First-principles data

## a-InGaZnO$_{4}$ model prepared by cooling at 270 K/ps, Zn atom (neighbours O at 1.86, 1.87 and 1.89 Å; nearest metal Ga at 2.75 Å; 2.62 Å from the defect) at an O vacancy (charge +2; the missing O was bonded to 1 In and 2 Zn; nearest metals Zn at 2.6 Å, Zn at 2.7 Å, In at 3.1 Å, Zn at 3.5 Å and Ga at 3.6 Å)
HSE06 on r2SCAN geometries results
remark: such values missed their lab check; a learned potential made the glass; includes a lasting rearrangement of the glass
⁶⁷Zn quadrupole coupling C_Q (eQV_zz/h): 50.6 MHz
EFG asymmetry parameter η: 0.40